Compound; System; Method; Remark; Mean bond length of O bound to 4 cations (at the face with the higher vacuum level) [Å]; Mean Bader charge of O bound to 4 cations (at the face with the higher vacuum level) [e]; Mean bond length of OH bound to 2 cations (at the face with the higher vacuum level) [Å]; Mean Bader charge of OH bound to 2 cations (at the face with the higher vacuum level) [e]; Mean Bader charge of H2O bound to no cations (at the face with the higher vacuum level) [e]
a free-standing (110) film of 6 cation layers cut from tetragonal (P42/nmc) Hf0.5Zr0.5O2; indexed on a 3.6 × 3.6 × 5.2 Å cell, Hf and Zr in alternate planes, with 3 H2O taken up on each face per 26 Å² cell; r²SCAN+rVV10; "not checked against measurements; some molecules are loosely bound and turn easily; sensitive to the arrangement of H"; 2.23; -1.33; 2.21; -0.68; -0.02